Simulation summary

With DFT-HSE06, we obtain for zirconium on the titanium site (Zr(Ti)) in amorphous O66.67Ti33.33 (average over sites) (remark: this method missed its lab check; a learned potential made the glass) an ε_vert(+1→0) − E_VBM of 2.44 eV and a vertical CTL (+1 → 0) depth from the CBM of 1.80 eV.

With DFT-HSE06, we obtain for gallium on the yttrium site (Ga(Y)) in amorphous O60Y40 (average over sites) (remark: this method missed its lab check; a learned potential made the glass; only 1 of 6 sites gave a value) an ε_vert(+1→0) − E_VBM of 2.30 eV and a vertical CTL (+1 → 0) depth from the CBM of 2.71 eV.

With DFT-HSE06, we obtain for carbon on the oxygen site (C(O)) in amorphous O60Sc40 (average over sites) (remark: this method missed its lab check; a learned potential made the glass) an ε_vert(-1→0) − E_VBM of 1.71 eV, a vertical CTL (-1 → 0) depth from the CBM of 3.77 eV, an ε_vert(-1→-2) − E_VBM of 4.34 eV, a vertical CTL (-1 → -2) depth from the CBM of 1.14 eV, an ε_vert(-2→-1) − E_VBM of 2.31 eV and a vertical CTL (-2 → -1) depth from the CBM of 3.17 eV.

Calculations on boron on the silicon site (B(Si)) in amorphous O66.67Si33.33 (average over sites) with DFT-HSE06 (remark: this method missed its lab check; a learned potential made the glass; HSE06 spreads holes too much in silica) yield an ε_vert(0→-1) − E_VBM of 4.74 eV, a vertical CTL (0 → -1) depth from the CBM of 2.76 eV, an ε_vert(-1→0) − E_VBM of 0.85 eV and a vertical CTL (-1 → 0) depth from the CBM of 6.64 eV.

With DFT-HSE06, we obtain for ruthenium on the lanthanum site (Ru(La)) in amorphous O60La40 (average over sites) (remark: this method missed its lab check; a learned potential made the glass) an ε_vert(+3→+2) − E_VBM of 1.70 eV, a vertical CTL (+3 → +2) depth from the CBM of 3.09 eV, an ε_vert(+2→+1) − E_VBM of 3.00 eV, a vertical CTL (+2 → +1) depth from the CBM of 1.78 eV, an ε_vert(+1→+2) − E_VBM of 1.06 eV and a vertical CTL (+1 → +2) depth from the CBM of 3.73 eV.

Calculations on Re on Si's site in amorphous Si2N2O (mean over sites) with DFT-HSE06 (remark: this method missed its lab check in oxides; a learned potential made the glass) yield an ε_vert(+1→0) − E_VBM of 2.38 eV, a vertical CTL (+1 → 0) depth from the CBM of 2.40 eV, an ε_vert(0→+1) − E_VBM of 0.56 eV, a vertical CTL (0 → +1) depth from the CBM of 4.22 eV, an ε_vert(0→-1) − E_VBM of 3.64 eV and a vertical CTL (0 → -1) depth from the CBM of 1.05 eV.

Calculations on iron in an interstitial position (Fe(i)) in amorphous N57.14Si42.86 (average over sites) with DFT-HSE06 (remark: this method missed its lab check in oxides; a learned potential made the glass) yield an ε_vert(0→+1) − E_VBM of 1.62 eV and a vertical CTL (0 → +1) depth from the CBM of 2.58 eV.

Calculations on phosphorus on the aluminum site (P(Al)) in amorphous O60La20Al20 (average over sites) with DFT-HSE06 (remark: this method missed its lab check; a learned potential made the glass) yield an ε_vert(0→+1) − E_VBM of 0.21 eV, a vertical CTL (0 → +1) depth from the CBM of 5.05 eV, an ε_vert(-1→0) − E_VBM of 2.46 eV and a vertical CTL (-1 → 0) depth from the CBM of 2.82 eV.